First-principles data

Task: estimate the PBEsol result for tetragonal Ba1 H3 Pt1 (space group #140).
Answer: mass density 8.70 g/cm3 and electronic DOS g(E$_F$) 0.13 per eV per atom

Q: What does r2SCAN+rVV10 give for orthorhombic Cl1 Co2 I1 Se2 (space group #25)?
A: The solar absorptance of a flat surface is 60 %, the plasmonic figure of merit −ε′/ε″ at 1064 nm is 0.00, the R at 1064 nm is 42 %, the visible light transmittance of a film 10 nm thick is 38 % and the reflectance contrast between polarisations at 1064 nm is 33 points.

Q: What does r2SCAN+rVV10 give for tetragonal F4 Li1 O2 Tc1 (space group #113)?
A: The mass density is 3.80 g/cm3, the energy above the lowest-energy combination of other phases is -30 meV per atom and the cohesive energy E$_c$ is 4.46 eV atom⁻¹.

Task: estimate the r2SCAN+rVV10 result for Ti2Mo3Si3 (space group I4/m).
Answer: ħω_p (largest principal component) 2.77 eV

Q: What does rev-vdW-DF2 give for trigonal Ir1 Te3 (space group #162)?
A: The average volume per atom is 27.6 A^3/atom.

Q: What does the Wannier-Mott model (on r2SCAN's masses and permittivity) give for 2H-molybdenum disulphide?
A: The exciton Bohr radius (Wannier-Mott model) is 11.6 angstrom and the exciton binding energy E$_b$ (Wannier–Mott model) is 0.059 eV.

Q: What does r2SCAN give for LiCuHgS2 (space group P3m1)?
A: The average volume per atom is 18.2 A^3/atom.

Task: estimate the the Bethe-Salpeter equation (on r2SCAN's bands) result for gypsum (CaSO$_4$·2H$_2$O) (gap: G0W0).
Answer: BSE binding energy of the lowest singlet exciton 1.264 eV and E(first non-dark singlet) − E(S$_1$) 0.000 meV

Q: What does AMSET (r2SCAN's bands fitted to HSE06's, with spin-orbit coupling) give for orthorhombic Be1 Cl1 I1 (space group #65) (temperature: 300, bands: hse06, carriers: holes, doping: 19)?
A: The hole mobility at 300 K (AMSET) is 23 cm² V⁻¹ s⁻¹, the AMSET hole mobility along the second-best axis at 300 K is 19 cm² V⁻¹ s⁻¹, the polar optical phonon (POP) fraction of intrinsic hole scattering at 300 K is 60 %, the intrinsic hole–polar-phonon scattering rate at 300 K is 32.8 per ps, the hole mobility at p = 10¹⁹ cm⁻³ and 300 K (AMSET) is 8 cm² V⁻¹ s⁻¹ and the electrical conductivity σ computed with AMSET for 10¹⁹ cm⁻³ hole doping at 300 K is 13 S/cm.

Task: estimate the r2SCAN+rVV10 result for triclinic Ge1 Rb1 S5 Ta1 (space group #2).
Answer: E$_f$ -1.01 eV atom⁻¹

Task: estimate the r2SCAN result for tetragonal Ac1 Ag1 Bi2 (space group #139).
Answer: mass density 10.21 g/cm3, energy above the lowest-energy combination of other phases -13 meV per atom, cohesive energy E$_c$ 3.40 eV atom⁻¹ and electronic DOS g(E$_F$) 0.27 per eV per atom

Task: estimate the r2SCAN result for rhombohedral Bi1 Na1 O6 Sr3 (space group #167).
Answer: E$_f$ -2.33 eV atom⁻¹

Q: What does r2SCAN+rVV10 give for cubic Pa1 Te1 (space group #221)?
A: The mass density is 11.18 g/cm3, the energy above the lowest-energy combination of other phases is 36 meV per atom, the cohesive energy E$_c$ is 5.39 eV atom⁻¹ and the electronic DOS g(E$_F$) is 0.68 per eV per atom.

Q: What does r2SCAN give for TiMoN (space group P4/nmm)?
A: The mass density is 7.41 g/cm3, the energy above the lowest-energy combination of other phases is 116 meV per atom, the cohesive energy E$_c$ is 6.21 eV atom⁻¹ and the electronic DOS g(E$_F$) is 0.52 per eV per atom.

Q: What does LDA give for Sc3InO (space group Pm-3m)?
A: The net magnetic moment μ is 0.00 μ_B/atom.

Q: What does PET-OMAD, harmonic, on a structure that the potential relaxed and DFT didn't give for tetragonal Al2 Cu1 Ir3 Zn2 (space group #123) (element: Cu)?
A: The one-dimensional root-mean-square displacement of copper at 298 K (MLIP) is 0.090 angstrom.